DFT results

According to HSE12, Bi1 Ir1 Zr1 (F-43m, cubic) has a calculated smallest direct gap of 1.131 eV.
At the DD-r2SCANH level, Cd2 Hg1 S4 Zn1 (P-4m2, tetragonal) shows a calculated smallest direct gap of 2.098 eV.